First-principles data

- cubic LuS(100) on orthorhombic Ni3B(011): r²SCAN+rVV10 work of separation 2.92 J/m2, shortest distance across the interface 2.41 Å, Φ(LuS) − Φ(Ni3B) -2.35 eV
- cubic ZrO2(110) on sillenite Bi12SiO20(110): r²SCAN+rVV10 work of separation 1.58 J/m2, shortest distance across the interface 2.08 Å, interface dipole -0.54 eV
- SrHfO3/SrZrO3 heterojunction, pseudomorphic on SrHfO3(001): a dielectric-dependent hybrid + SOC ΔEv (SrHfO3 relative to SrZrO3) 0.016 eV, computed band gap Eg of SrHfO3 6.437 eV, computed band gap Eg of SrZrO3 5.917 eV
- Fe(110) on Ta2O5(100) (B-type pentoxide structure): r²SCAN+rVV10 vertical distance across the interface 1.67 Å
- amorphous HfO2 covered by crystalline CrPt: r²SCAN with HSE06 band edges (remark: a learned potential made the glass; doubtful) hole injection barrier 3.486 eV
- monoclinic SrNb2O6(010) on cubic PbTe(110): r²SCAN+rVV10 work of separation 0.51 J/m2, shortest distance across the interface 2.63 Å, interface dipole -0.51 eV
- PbSnxTi1−xO3 (x = 0.25)/KxAg1−xNbO3 (x = 0.5) heterojunction, pseudomorphic on AgTaO3(001): a dielectric-dependent hybrid + SOC ΔEv (PbSn0.25Ti0.75O3 relative to K0.5Ag0.5NbO3) 0.579 eV, computed band gap Eg of PbSn0.25Ti0.75O3 2.571 eV, computed band gap Eg of K0.5Ag0.5NbO3 2.677 eV
- hexagonal NbAu2(11-20) on cubic PbS(100): r²SCAN+rVV10 (remark: this method failed a lab check: work of separation) work of separation 1.74 J/m2
- β-Al1.25In0.25Ga0.5O3/β-AlInxGa1−xO3 (x = 0.25) heterojunction, pseudomorphic on β-AlIn0.25Ga0.75O3(−201): a dielectric-dependent hybrid + SOC ΔEc (β-AlIn0.25Ga0.75O3 relative to β-Al1.25In0.25Ga0.5O3) -0.133 eV, computed band gap Eg of β-Al1.25In0.25Ga0.5O3 5.983 eV, computed band gap Eg of β-AlIn0.25Ga0.75O3 5.769 eV
- Ca(111) on Y2Si2O7(111) (thortveitite structure): r²SCAN+rVV10 vertical distance across the interface 0.96 Å
- β-Ga2O3/β-(InxGa1−x)2O3 (x = 0.125) heterojunction, pseudomorphic on β-In0.25Ga1.75O3(−201): a dielectric-dependent hybrid + SOC (remark: this method failed a lab check: barrier for holes) ΔEv (β-Ga2O3 relative to β-In0.25Ga1.75O3) -0.057 eV
- P42/n Nb3Si(100) on Pmc21 AlGaN2(100) [wurtzite (11-20)]: r²SCAN+rVV10 shortest distance across the interface 1.99 Å, interface dipole -0.94 eV
- rhombohedral CuInO2(01-12)/cubic InAs(110): r²SCAN+rVV10 with HSE06 band edges ΔEv (CuInO2 relative to InAs) -0.80 eV, ΔEc (CuInO2 relative to InAs) 0.60 eV
- I4/mmm Bi2O2Se(112) on Pc Ag2ZnSiO4(010): r²SCAN+rVV10 with HSE06 band edges ΔEv (Bi2O2Se relative to Ag2ZnSiO4) 0.81 eV
- tetragonal BAsO4(100)/cubic GaN(100): r²SCAN+rVV10 with HSE06 band edges ΔEv (BAsO4 relative to GaN) -2.70 eV, ΔEc (BAsO4 relative to GaN) 1.04 eV
- orthorhombic IrSi(011) on tetragonal AgYTe2(101): r²SCAN+rVV10 shortest distance across the interface 2.48 Å, interface dipole -0.09 eV
- ScCu on BP(001): DFT-r2SCAN interfacial energy γ -0.36 J/m2
- cubic K2SiF6(111) on rhombohedral In6WO12(0001): r²SCAN+rVV10 work of separation 0.31 J/m2, shortest distance across the interface 2.71 Å, interface dipole -0.81 eV
- crystalline NiW on amorphous ZrO2 with 2 O/nm² between them: DFT-r2SCAN (remark: a learned potential made the glass) vacuum work function of the separated metal slab 4.950 eV, unrelaxed Wad 3.117 J/m2
- Ce(111) in contact with rock salt-type LiCl(110): r²SCAN+rVV10 vertical distance across the interface 2.66 Å
- Ni3B/β-Ga2O3(001) metal-semiconductor junction: r²SCAN with HSE06 band edges (remark: this method failed its lab check) electron injection barrier 0.56 eV, hole injection barrier 3.63 eV
- rhombohedral Bi2Se3(0001)/trigonal BaMg2Sb2(0001): r²SCAN+rVV10 with HSE06 band edges ΔEv (Bi2Se3 relative to BaMg2Sb2) -1.22 eV
- Sc5Si3/Si(001) metal-semiconductor junction, with C segregation: r²SCAN with HSE06 band edges (remark: this method failed its lab check) electron injection barrier 0.19 eV, hole injection barrier 0.93 eV
- half-Heusler LiAlGe(110) contacted by orthorhombic Pd3S(001): r²SCAN+rVV10 with HSE06 band edges (remark: this method failed a lab check: a barrier's change between two metals on one substrate) electron injection barrier 0.26 eV, hole injection barrier 0.07 eV